Calculated properties

## amorphous gallium zinc oxide with an atomic Ga:Zn ratio of 2:1, Zn atom (bonded to 4 O; to 3 O without the defect; 3.26 Å from the defect) at an O vacancy (charge 0; the missing O was bonded to 1 Ga and 2 Zn; nearest metals Zn at 1.3 Å, Ga at 1.8 Å, Zn at 2.8 Å, Ga at 3.0 Å and Zn at 3.1 Å)
LAK on r2SCAN geometries results
remark: such values missed their lab check; a learned potential made the glass; includes a lasting rearrangement of the glass
⁶⁷Zn NMR quadrupolar coupling parameter C_Q: 19.0 MHz

## CO on Al/Sc-terminated Al3Sc(111)
detailed balance with unit sticking on rev-vdW-DF2 results
remark: this method missed its lab check on binding energies; some starts fell apart, so it may be short-lived
log10 of the rate constant for desorption in s⁻¹ at 200 °C: 3.5
log10 of the rate constant for desorption in s⁻¹ at 300 °C: 5.5
log10 of the rate constant for desorption in s⁻¹ at 400 °C: 6.9